Calculated properties

According to r2SCAN, NiAs-type MgS has an electronic permittivity by r2SCAN of 4.94. As measured, MgS (rock-salt, Fm-3m) has an electronic permittivity of 5.11. According to r2SCAN, Bi2Br5Cl (Pm) has an electronic permittivity by r2SCAN of 5.78. According to r2SCAN, MgAl3GeN5 (Pmn21, #31) has an electronic permittivity by r2SCAN of 4.37. At the r2SCAN level, Rb2MgCl4 (Pnma, #62) shows an electronic permittivity by r2SCAN of 2.06. At the r2SCAN level, tetragonal AgI (P4/nmm, #129) shows an electronic permittivity by r2SCAN of 5.19. As measured, AgI (phase not stated) has an electronic permittivity of 4.9 (optical dielectric constant). At the r2SCAN level, ZnBeO2 (I-42d) shows an electronic permittivity by r2SCAN of 3.57. According to r2SCAN, Sr3HgHf2Zr2O12 (R-3, #148) has an electronic permittivity by r2SCAN of 4.63. At the r2SCAN level, CdGa6As4Se4 (F-43m, #216) shows an electronic permittivity by r2SCAN of 10.18.